Relaxed structures from a DFT study of a vacancy of Cd next to a vacancy of Te in CdTe (F-43m)

They can include metastable forms and reference structures, such as a clean host or a free molecule. Learned potentials proposed many of the starting structures, and made any amorphous part.

A periodic cell (127 Cd and 127 Te atoms), relaxed in r2SCAN:
254
Lattice="-13.1149 13.1149 13.1149 13.1149 -13.1149 13.1149 13.1149 13.1149 -13.1149" pbc="T T T"
Cd 13.104 13.12 -13.104
Cd 13.104 9.847 -9.831
Te 8.196 8.209 -8.197
Te 14.755 8.205 -8.201
Te 11.465 11.48 -8.195
Cd 13.108 6.575 -6.565
Cd 13.104 13.114 -6.559
Cd 9.8 16.37 -6.581
Cd 6.565 6.581 -6.548
Cd 9.825 9.845 -6.543
Cd 16.389 9.836 -6.549
Te 8.161 11.494 -4.953
Te 8.198 4.921 -4.915
Te 14.767 4.941 -4.936
Te 4.917 8.209 -4.918
Te 11.474 8.2 -4.913
Te 14.749 11.477 -4.917
Te 11.462 14.757 -4.925
Te 8.193 18.03 -4.921
Cd 6.563 3.284 -3.275
Cd 13.143 3.314 -3.295
Cd 19.68 3.288 -3.255
Cd 3.283 6.575 -3.276
Cd 9.841 6.557 -3.273
Cd 16.398 6.56 -3.261
Cd 6.571 9.845 -3.289
Cd 13.113 9.838 -3.272
Cd 9.808 13.107 -3.306
Cd 6.533 16.37 -3.315
Te 11.462 11.484 -1.652
Te 8.189 14.757 -1.652
Te 4.92 18.026 -1.652
Te 1.64 1.635 -1.631
Te 8.211 1.645 -1.63
Te 21.31 1.639 -1.627
Te 14.838 1.713 -1.646
Te 4.919 4.922 -1.639
Te 11.481 4.912 -1.633
Te 18.032 4.918 -1.627
Te 1.636 8.203 -1.637
Te 8.201 8.2 -1.64
Te 14.751 8.199 -1.633
Te 4.919 11.48 -1.649
Cd 12.728 0.463 -0.386
Cd 6.532 0.022 -0.017
Cd 3.274 3.287 0
Cd 9.819 3.314 0.029
Cd 13.131 6.546 0.017
Cd -0.002 6.564 0.002
Cd 6.549 6.575 -0.006
Cd 3.284 9.847 -0.01
Cd 9.842 9.838 -0.001
Cd 16.398 9.826 0.011
Cd 0.01 13.12 -0.01
Cd 6.555 13.114 -0.01
Cd 13.109 13.106 -0.005
Cd 3.277 16.392 -0.01
Cd 9.831 16.379 -0.01
Cd 0.001 19.679 -0.001
Cd 6.543 19.667 -0.011
Cd 3.269 22.945 -0.005
Cd 19.654 0.165 0.158
Cd 16.558 3.262 0.158
Te 8.153 -1.632 1.647
Te 21.3 -1.634 1.645
Te 4.914 1.648 1.646
Te 24.58 1.641 1.644
Te 1.634 4.919 1.641
Te 14.759 4.907 1.645
Te 4.913 8.205 1.641
Te 11.481 8.199 1.637
Te 18.034 8.187 1.644
Te 1.636 11.473 1.639
Te 8.197 11.478 1.635
Te 14.751 11.474 1.637
Te -1.632 14.75 1.641
Te 4.916 14.752 1.636
Te 11.471 14.751 1.637
Te 1.641 18.034 1.635
Te 8.186 18.023 1.627
Te -1.638 21.317 1.637
Te 4.914 21.308 1.637
Te 1.638 24.588 1.637
Te 11.468 1.713 1.724
Te 8.178 4.941 1.653
Te 21.276 4.883 1.658
Te 17.845 1.452 1.809
Cd 19.561 3.168 3.193
Cd 6.532 -3.296 3.301
Cd 3.272 -0.003 3.276
Cd 9.808 -0.018 3.26
Cd 22.919 0.012 3.291
Cd -0.011 3.277 3.278
Cd 6.558 3.28 3.291
Cd 16.405 6.526 3.291
Cd 3.279 6.555 3.273
Cd 9.853 6.56 3.284
Cd -0.006 9.831 3.27
Cd 6.565 9.836 3.275
Cd 13.125 9.826 3.284
Cd 3.275 13.112 3.273
Cd 9.832 13.109 3.28
Cd -0.001 16.402 3.275
Cd 6.549 16.385 3.28
Cd -3.277 19.69 3.284
Cd 3.272 19.669 3.28
Cd 19.654 -3.121 3.444
Cd 13.272 3.262 3.444
Cd 12.728 -3.665 3.742
Te 17.845 -1.47 4.731
Te 14.923 1.452 4.731
Te 8.211 -4.909 4.924
Te 4.914 -1.633 4.927
Te 1.635 1.638 4.916
Te 8.208 1.644 4.923
Te 21.269 1.634 4.913
Te -1.653 4.911 4.921
Te 4.917 4.924 4.925
Te 11.487 4.918 4.918
Te 18.027 4.877 4.913
Te 1.636 8.193 4.915
Te 8.2 8.197 4.92
Te 14.758 8.187 4.92
Te -1.644 11.473 4.915
Te 4.926 11.482 4.914
Te 11.483 11.477 4.914
Te -4.912 14.754 4.925
Te 1.645 14.763 4.914
Te 8.202 14.761 4.918
Te -1.64 18.037 4.92
Te 4.924 18.039 4.918
Te 14.838 -4.924 4.992
Te 11.468 -1.554 4.992
Cd 19.561 -0.086 6.447
Cd 16.307 3.168 6.447
Cd 16.558 -3.121 6.54
Cd 13.272 0.165 6.54
Cd 3.279 3.271 6.55
Cd 19.648 6.522 6.534
Cd -0.011 6.553 6.543
Cd -3.284 9.825 6.543
Cd 3.3 9.819 6.533
Cd -0.018 13.137 6.533
Cd 6.563 -6.553 6.563
Cd 13.143 -6.574 6.592
Cd 9.819 -3.25 6.592
Cd 6.558 0.012 6.559
Cd 9.859 3.287 6.566
Cd 13.123 6.547 6.571
Cd 6.562 6.561 6.564
Cd 9.853 9.83 6.55
Cd 16.392 9.826 6.556
Cd 6.558 13.127 6.559
Cd 13.114 13.111 6.566
Cd -3.276 16.399 6.564
Cd 3.29 16.395 6.559
Te 8.198 -8.194 8.2
Te 14.767 -8.214 8.22
Te 4.919 -4.918 8.201
Te 11.481 -4.911 8.191
Te 8.178 -1.626 8.22
Te 14.759 -1.634 8.186
Te 4.917 1.646 8.203
Te 11.487 1.639 8.196
Te 18.027 1.634 8.155
Te 1.626 4.908 8.187
Te 8.199 4.92 8.199
Te 14.772 4.883 8.162
Te -1.639 8.198 8.201
Te 4.923 8.206 8.212
Te 11.478 8.196 8.202
Te 18.035 8.184 8.19
Te -4.929 11.463 8.187
Te 1.646 11.483 8.154
Te 8.219 11.489 8.179
Te 14.755 11.471 8.198
Te -8.19 14.754 8.203
Te -1.631 14.76 8.212
Te 4.922 14.759 8.209
Cd 9.841 -6.552 9.836
Cd 13.131 -3.262 9.825
Cd 3.279 -0.006 9.833
Cd 9.853 0.005 9.839
Cd 16.405 0.012 9.805
Cd -0.011 3.264 9.832
Cd 6.562 3.285 9.84
Cd 13.123 3.293 9.826
Cd -3.289 6.547 9.826
Cd 3.276 6.527 9.806
Cd 16.385 6.53 9.809
Cd 9.835 6.563 9.842
Cd -6.572 9.825 9.832
Cd 13.116 9.835 9.843
Cd 0.023 9.859 9.776
Cd 6.592 9.865 9.82
Cd -3.31 13.113 9.806
Cd 3.26 13.096 9.808
Cd 13.108 -9.844 9.853
Cd 6.549 -3.285 9.853
Cd 9.838 13.12 9.854
Te 11.474 -8.192 11.479
Te 8.201 -4.919 11.479
Te 4.913 -1.638 11.484
Te 11.481 -1.642 11.478
Te 1.636 1.636 11.472
Te 8.2 1.641 11.476
Te 14.758 1.641 11.466
Te -1.639 4.922 11.477
Te 4.923 4.933 11.485
Te 11.478 4.923 11.475
Te -4.914 8.198 11.477
Te 1.614 8.185 11.464
Te 8.19 8.203 11.482
Te 14.762 8.184 11.463
Te -8.201 11.473 11.472
Te -1.651 11.451 11.464
Te 11.477 11.473 11.481
Te 4.991 11.56 11.469
Cd 3.741 9.45 12.729
Cd 9.825 -9.822 13.124
Cd 6.571 -6.567 13.124
Cd 9.842 -3.28 13.117
Cd 6.565 -0.004 13.115
Cd 3.3 3.254 13.098
Cd 9.853 3.271 13.109
Cd 0.023 6.497 13.138
Cd 6.592 6.541 13.144
Cd -3.339 9.859 13.138
Cd 9.824 9.853 13.132
Te -1.651 8.185 14.73
Te 11.462 -4.931 14.763
Te 8.197 -1.644 14.756
Te 4.926 1.636 14.761
Te 1.646 4.875 14.762
Te 8.219 4.9 14.768
Te 4.991 8.19 14.839
Cd 9.808 -6.585 16.386
Cd 6.555 -3.289 16.393
Cd 3.275 -0.006 16.391
Cd 9.832 0.001 16.388
Cd -0.018 3.254 16.416
Cd 6.558 3.28 16.406
Cd -3.31 6.527 16.392
Cd 3.26 6.53 16.375
Te 8.189 -4.931 18.035
Te 4.915 -1.643 18.031
Te 1.645 1.635 18.042
Te -1.631 4.933 18.039
Te 4.922 4.93 18.038
Cd 6.549 0.001 19.664
Cd -3.275 3.285 19.678
Cd 3.29 3.28 19.674
Te -1.64 1.641 21.316
Cd 3.272 0.001 22.948
